Computed values

With HSE06//r2SCAN+rVV10, we obtain for OH-terminated β-Ga2O3(010) (5.8 terminal and 5.8 bridging groups per nm²) after exchange of 2.9 OH groups per nm² for fluorine (1.37 nm² cell) a ΔE_vac vs. the unmodified surface (referenced to the potential deep in the slab) of 0.78 eV.